A neutral cadmium vacancy (VCd) in MgCd3S4 in P-43m (cadmium chemical potential at its upper limit) was studied in r2SCAN+rVV10, where its E_f equals 4.58 eV.
Ca3As4 in Fdd2 was studied in r2SCAN+rVV10, where its hydrogenic donor binding energy equals 13.7 meV, its a_B* of a hydrogen-like donor equals 28.4 Å and its static dielectric constant for point-charge screening equals 18.1.
Within r2SCAN, against HSE06's band edges, interstitial sulfur (S_i) in YAl2N3 in Cmc21 is found to have a donor ionization energy of 2.48 eV and a depth ΔE of the deepest defect level from the closer of E_c and E_v of 0.90 eV.
Within HSE06, LiBaSb in P4/nmm is found to have a calculated lowest direct bandgap of 0.78 eV and a calculated band gap including spin-orbit coupling of 0.51 eV.
Mg8V5O16 in C2/m was studied in r2SCAN+U, where its ρ_calc equals 4.03 g/cm³ and its energy relative to the most stable decomposition products equals 104 meV/atom.
Mg4HgSe5 in P3m1 was studied in r2SCAN+rVV10, where its formation energy per atom equals -1.20 eV per atom.
The (02-21) surface of Sn15GeS32 in R-3m was studied in r2SCAN, where its ionization potential (IP) equals 5.69 eV.
The (110) surface of BaAgIn2Sn in I4mm was studied in r2SCAN, where its surface energy equals 0.63 J/m^2.
Pb2Ti3O8 in C2/m was studied in G0W0 with spin-orbit coupling, where its calculated E_g equals 3.14 eV.
The (21-30) surface of ThFeCo4 in P-6m2 was studied in r2SCAN, where its surface energy equals 1.91 J/m^2.
Within r2SCAN+rVV10, Hg2MnBr6 in P-31m is found to have a formation energy per atom of -0.75 eV per atom.
Sc2Ir12Ge7 in P-6 was studied in r2SCAN, where its cell volume per atom equals 15.5 Å³ per atom.